formula, space group, system, theory, remark, highest optical phonon frequency at Γ [cm⁻¹]
Hg₂AgAlTe₄, I4̄2m, -, r²SCAN, without LO-TO splitting, 296
NbNi4Ga, C2/m, "+2% biaxial strain in the (010) plane, other dimensions held", PBEsol, without LO-TO splitting, 282
ordered ZnS₀.₂₅Se₀.₇₅, P3m1, at 3 GPa, PBEsol, without LO-TO splitting, 331
cubic double perovskite Ba₂BiTaO₆, -, -, HSE06, without LO-TO splitting, 821
ordered Ta₀.₇₅Nb₀.₂₅As, C2, -, PBEsol, without LO-TO splitting, 297
RbLiCd₃O₄, Cm, -, SevenNet-l3i5+D3(BJ) (machine-learned potential), without LO-TO splitting, 497
AlPS₂Se₂, C2, -, r²SCAN, without LO-TO splitting, 532
CrB-type MnB, -, -, PBEsol, without LO-TO splitting, 752
HfNi₂P₂, I4/mmm, -, PBEsol, without LO-TO splitting, 479
NiAl₄, I4/mmm, -, PBEsol, without LO-TO splitting, 313
Hf2Sn2SeS, P4mm, -, r²SCAN, without LO-TO splitting, 275
Sr₂RuRhFe₂Si₄, C222, -, PBEsol, without LO-TO splitting, 433